Simulation summary

Crystal  Method  Remark  Static dielectric constant
amorphous SiO₀.₃₅N₁.₁  DFT-r2SCAN  a learned potential made the glass  7.39
amorphous Ge₁₅Sb₁₈Se₆₇ (at.%)  DFT-r2SCAN  a learned potential made the glass  14.9
amorphous HfO₂–TiO₂–TeO₂ (50 mol% HfO₂, 25 mol% TiO₂, 25 mol% TeO₂)  DFT-r2SCAN  a learned potential made the glass  21.1
amorphous Al₂O₃–HfO₂–SiO₂ (49.3 mol% Al₂O₃, 31.3 mol% HfO₂, 19.4 mol% SiO₂)  DFT-r2SCAN  a learned potential made the glass  10.3
amorphous SiO₂–B₂O₃–P₂O₅ (81 mol% SiO₂, 11.9 mol% B₂O₃, 7.1 mol% P₂O₅)  DFT-r2SCAN  a learned potential made the glass  3.85
amorphous HfO₂–BaO (71 mol% HfO₂, 29 mol% BaO)  DFT-r2SCAN  a learned potential made the glass  16.2
amorphous Zn68Sn25Al7 oxide  DFT-r2SCAN  a learned potential made the glass  13.2
amorphous Si37B34P29 oxide  DFT-r2SCAN  a learned potential made the glass  4.14